Calculations on the (001) facet of TaZr₂C₂N [I4/mmm] (slab thickness = 6.8 Å) with DFT-r2SCAN yield a theoretical band gap E_g of 0.0 eV.
Calculations on the (001) facet of Fe [Fm-3m] (slab thickness = 8.5 Å) with DFT-PBE (remark: doubtful) yield a WF of 4.5 eV. When Fe (Im-3m) is measured, the work function is 4.4 eV ((001) face, approximate value).